Crystal; Functional; Remark; Result
film of Ti₅Si₃(10-10) on Ti(0001); r²SCAN+rVV10; -; "work of separation (WoS) 4.38 J m⁻²; minimum interfacial distance 2.54 Å; junction contact potential -0.902 eV"
P6/mmm AlB2(0001) on Fm-3m Pb(111); r²SCAN+rVV10; -; "work of separation (WoS) 1.59 J m⁻²; minimum interfacial distance 2.57 Å; junction contact potential 2.40 eV"
film of Pt₃Te₄(0001) on CaPdF₆(01-12); r²SCAN+rVV10; this method failed a lab check: work of separation; work of separation (WoS) 0.352 J m⁻²
film of Hf₃AlN(001) on RbSmSe₂(0001); r²SCAN+rVV10; this method failed a lab check: work of separation; work of separation (WoS) 0.236 J m⁻²